Simulation summary

Q: What does MACE-MPA-0 (machine-learned potential) give for a neutral Al antisite on the Ga site (6-fold site) in InGa2AlO6 [#8] (relative to the pure elements, supercell of 30 atoms)?
A: The defect formation energy is -2.83 eV.